Calculated properties

bare amorphous Al2O3 substrate, C atom (bonded to 3 H and O) of intact adsorbed MeOH, 0.90 nm⁻² coverage | r²SCAN on r²SCAN+rVV10 geometries (remark: one small patch, and a learned potential made the glass; at best metastable, as a reacted form is lower) | Bader charge of C (ground state): 0.43 e | Bader charge of C (with the core hole, counting its charge): -0.63 e | adsorbate's gain of Bader electrons with the core hole (which overstates the charge transfer): 0.14
α-cristobalite SiO2(101) surface with 4.9 F atoms per nm², C atom (bonded to 3 H and C; C-C 1.52 Å) of intact adsorbed Hf(NEtMe)4, 0.61 nm⁻² coverage | r²SCAN on r²SCAN+rVV10 geometries | Bader charge of C (ground state): -0.02 e | Bader charge of C (with the core hole, counting its charge): -1.11 e | adsorbate's gain of Bader electrons with the core hole (which overstates the charge transfer): 0.07